Simulation summary

At the HSE06+BSE level, C14H10N4O4 (P-1, triclinic) (P = 2 GPa) shows an E_b^exc of the direct-exciton ground state of 2.651 eV.